orthorhombic titanium disilicide (TiSi₂) (Fddd, #70), Hf(Ti), cell axes in order of increasing length a, b, c by RPBE (remark: not checked against measurements) => formation energy relative to the most stable Hf site in the extreme Ti-rich limit, where a native defect has zero formation energy 0.00 eV, formation energy relative to the most stable Hf site in the extreme Si-rich limit, where a native defect has zero formation energy 0.00 eV, relative formation energy of Hf (most stable site = 0) at chemical potentials midway between the two limits 0.00 eV